Q: What does DFT-PBEsol give for a neutral nitrogen vacancy (V_N) (site 2 of 6) in C1 Hf3 N6 Zr4 in P1 (28-atom cell)?
A: The density of states within about 0.4 eV of the Fermi level is 0.295 states/eV per atom.

Task: estimate the MACE-MPA-0 (machine-learned potential) result for SnC7 in P-43m.
Answer: bulk modulus 215 GPa